Calculated properties

* AgY2Mg [Fm-3m], Cu(Ag), 1 in 8: hybrid DFT (HSE06) electronic density of states near the Fermi level (within about 0.4 eV) 0.711 states/eV per atom
* CdTe(010) surface [Pbca], 9.2 Å film: DFT (PBEsol) electron affinity χ 3.77 eV [lab value: CdTe (F-43m): electron affinity = 4.28 eV (p-type)]
* HfBaP2 [R-3m]: DFT (r2SCAN) electronic density of states near the Fermi level (within about 0.4 eV) 0.153 states/eV per atom
* GeSi5(10-11) surface [R32], 11.1 Å film, hydrogen-capped: optB86b-vdW electron affinity χ 3.58 eV
* keatite (SiO2) [P43212]: TM (remark: doubtful: it includes the strain energy of another functional's geometry) E_form -2.83 eV/atom [lab value: SiO2 (alpha quartz, P3121): formation enthalpy = -910.94 kJ/mol, or -3.1471 eV/atom]
* WRu12 [Im-3], Au substituting for Ru, 1 in 24: DFT (PBEsol) electronic density of states near the Fermi level (within about 0.4 eV) 1.082 states/eV per atom
* Ag4Ta [I4/m]: DFT (r2SCAN) E_form 0.41 eV/atom
* Zr2WMoS8 [Pmm2], neutral S vacancy (next to 2 Mo and 1 Zr), 24-atom cell, from the pure elements: rVV10 formation enthalpy 2.31 eV
* Zn2SiO4 [I-42d], Mo substituting for Zn, 1 in 16: r2SCAN+rVV10 substitutional energy 3.68 eV
* AgK3H4 [Imm2]: hybrid DFT (HSE06) density ρ 2.356 g/cc, ⟨dNN⟩ 2.094 Å, length of lattice vector a 6.075 Å, unit-cell parameter b 8.486 Å, c 6.266 Å, K–neighbour distance averaged over the 3 closest atoms 2.736 Å
* TiVNi2Si3Ge [C2/m]: DFT (r2SCAN) average volume per atom 12.5 A^3/atom
* In12La3Ca [P4/mmm], neutral La(i), 32-atom cell: DFT (r2SCAN) (remark: doubtful: a label or description may not fit the structure that was computed) maximum host-atom displacement 3.168 Å
* CaSc2In3 [P4/mmm], Ba substituting for Ca, 1 in 4: HSE12s electronic density of states near the Fermi level (within about 0.4 eV) 0.541 states/eV per atom
* SnPtCa(10-10) surface [P-62m], 19.1 Å film: r2SCAN+SOC (remark: doubtful: it includes the strain energy of another functional's geometry) surface energy σ 1.01 J/m^2
* Tl2AgPdCl6 [Fm-3m], Zn(Tl), 1 in 8: DFT (r2SCAN) length of lattice vector a 9.991 Å, mean distance between the dopant and its 12 nearest neighbours 3.500 Å, change in average atomic volume -0.573 %
* Ga4YSr [I-4m2], Sc(Sr), 1 in 5: PET-MAD-S 1.6 (machine-learned potential) substitutional energy 0.11 eV
* CdSe [Pmmn], S(Se) (site 1 of 2), 1 in 12: SevenNet-0 (machine-learned potential) substitutional energy -0.03 eV
* Hf2ZrNbN4 [R-3m], (11-20) surface, 6.3 Å film: DFT (LDA) calculated VBM–CBM gap 0.00 eV
* UCs2Br6(111) surface [Fm-3m], 19.1 Å film: DFT (r2SCAN) (remark: doubtful: it includes the strain energy of another functional's geometry) surface energy σ 0.14 J/m^2
* Rh3CoMg4Si2 [Amm2]: DFT (PBEsol) E_form -0.54 eV/atom
* CrV [Fd-3m]: r2SCAN+rVV10 E_form 0.07 eV/atom
* Ga2In2Mg7 [C2/m], Tl(In), 1 in 6: DFT (r2SCAN) substitutional energy 0.23 eV
* FeF3 [I41/amd], Mn(Fe), 1 in 8: DFT (LDA) calculated gap between the highest occupied and lowest unoccupied levels 0.331 eV
* MnCsBr3(10-10) surface [P63/mmc], 19.6 Å film: DFT (r2SCAN) (remark: not the ground state) magnetic moment 1.00 Bohr magnetons per atom
* Pt2PdSe6 [P-31m]: DFT (LDA) electronic density of states near the Fermi level (within about 0.4 eV) 0.296 states/eV per atom
* Pb3S2Br2 [C2/m]: DFT (PBEsol) (remark: without LO-TO splitting) highest phonon wavenumber at q = 0 (without LO–TO splitting) 233 1/cm
* Pb5SSe3Te(010) surface [Cm], 4.3 Å film: hybrid DFT (HSE06) surface energy σ 0.17 J/m^2
* wurtzite MgSe [P63mc], I substituting for Se, 1 in 36: DFT (PBEsol) substitutional energy 1.92 eV
* MoWNb2Se8 [P1], neutral V(Nb) (site 1 of 2), 24-atom cell, from the pure elements: hybrid DFT (HSE06) (remark: doubtful: it includes the strain energy of another functional's geometry) formation enthalpy 5.48 eV
* Y4BiTe2S [Imma]: DFT (PBEsol) E_form -1.37 eV/atom
* TaSiP, (100) thin film, about 8 Å thick (on the ordered crystal's own axes), with W for the outermost Ta: mBEEF WF 4.97 eV
* Pt8Co3Fe5 [Pm], Ga(Fe) (site 3 of 5), 1 in 10: r2SCAN+rVV10 electronic density of states near the Fermi level (within about 0.4 eV) 0.504 states/eV per atom, spin polarization near the Fermi level -46.19 %, net spin magnetic moment per cell 47.23 μ_B, maximum site-projected spin moment 3.391 μ_B